Calculated properties

* LiCuZrS<sub>3</sub> [P2<sub>1</sub>/m]: r2SCAN+rVV10 ρ 3.96 g cm⁻³, ΔE vs. competing phases -15 meV per atom, E<sub>coh</sub> 4.90 eV/atom
* ReSi<sub>2</sub> [I4/mmm]: r2SCAN meta-GGA ρ 10.28 g cm⁻³, ΔE vs. competing phases 234 meV per atom, E<sub>coh</sub> 5.78 eV/atom, electronic density of states at the Fermi level N(E<sub>F</sub>) 0.40 per eV per atom; vs experiment: density = 10.66 g/cm³ (tetragonal)
* CaHgGe [P-62m]: PET-OMAD isochore slope dP/dT at 300 K computed with a machine-learned force field 3.33 MPa/K
* MgBeCl<sub>4</sub> [Cmcm]: HSE06 hybrid DFT calculated lowest direct bandgap 5.90 eV, ρ 2.28 g cm⁻³
* Li<sub>3</sub>Sn [P3m1]: r2SCAN meta-GGA net spin moment 0.00 μB per atom
* perovskite Sc<sub>3</sub>AlN: anisotropic Eliashberg theory in PBEsol superconducting transition temperature from anisotropic Eliashberg theory 0.0 K
* LaVFeB6 [Imm2]: r2SCAN meta-GGA highest magnetic moment on any atom 1.78 μ_B, magnetic polarization J 0.24 T, absolute spin polarisation at the Fermi level 29 %, FM stabilisation energy against the most favourable competing order 15.3 meV per magnetic atom
* HgZn<sub>2</sub>S<sub>3</sub> [Imm2]: r2SCAN+rVV10 average electron effective mass 0.16 m₀
* KCeNi<sub>2</sub>P<sub>2</sub> [P-3m1]: r2SCAN meta-GGA mean atomic volume 19.7 Å3/atom
* Ba<sub>2</sub>H<sub>2</sub>BrF [P3m1]: r2SCAN+rVV10 ρ 4.81 g cm⁻³, E<sub>coh</sub> 3.98 eV/atom
* SrZnBi2 [I4/mmm]: r2SCAN+rVV10 planar-surface α<sub>s</sub> 48 %, localized surface plasmon resonance quality factor −ε<sub>1</sub>/ε<sub>2</sub> at 555 nm 0.00, 555 nm reflectivity 42 %, daylight transmittance at a film thickness of 10 nm 30 %, variation of reflectance R with polarisation at 555 nm 1 points, second-largest principal plasma energy ħω_p as a fraction of the largest 1
* Cu2TiS4 [P-3m1]: r2SCAN meta-GGA (remark: the magnetic order is undecided) highest magnetic moment on any atom 0.50 μ_B, magnetic polarization J 0.06 T, absolute spin polarisation at the Fermi level 68 %, FM stabilisation energy against the most favourable competing order 0.0 meV per magnetic atom
* KNaTe [Pnma]: HSE06 hybrid DFT calculated band gap 2.82 eV
* PdAuBe [P4/mmm]: r2SCAN meta-GGA enthalpy of formation -0.33 eV/atom
* OsTeS [P2<sub>1</sub>3]: r2SCAN meta-GGA net spin moment 0.00 μB per atom
* wurtzite-stannite Cu<sub>2</sub>CdGeS<sub>4</sub> [Pmn2<sub>1</sub>]: r2SCAN meta-GGA ρ 4.62 g cm⁻³, ΔE vs. competing phases -4 meV per atom, E<sub>coh</sub> 3.59 eV/atom; vs experiment: density = 4.6 g/cm³ (orthorhombic, calculated from X-ray cell)